{"formula": "methyl-terminated amorphous SiO₂ with residual OH (2.8 Si-CH₃ and 1.4 OH per nm²), a model of SiOCH", "case": "GeCl4 adsorbed, 1.45 nm² supercell", "xc": "optB88-vdW//r2SCAN+rVV10", "remark": "not checked against measurements; one patch of a glass that a learned potential made; the slab may have a lower form", "molecular adsorption energy (negative if bound) [eV]": -0.63}